Computed values

S on O's site near the interface of amorphous HfO2 on monolayer MoS2, 1.2 Å into the amorphous HfO2 from interface 1, at a site bonded to 3 Hf by TASK (remark: one site in one model; includes a wider rearrangement of the stack; not converged with the cell's size; the same calculation in HSE06 missed its lab check) => thermodynamic charge transition level ε(+4/0) relative to the valence band maximum of monolayer MoS2 0.80 eV